In5Ga2P5As2 [Cm], neutral antisite Ga on the In sublattice (site 3 of 5), 42-atom simulation cell, with respect to the elemental phases | SCAN+rVV10 (remark: doubtful: it includes the strain energy of another functional's geometry) | formation energy: -0.1 eV
Ba2Au3Ge [Pmm2], neutral antisite Ge on the Au sublattice (next to 1 Au and 2 Ge), 24-atom simulation cell, with respect to the elemental phases | r2SCAN+D3(BJ) | formation energy: 0.2 eV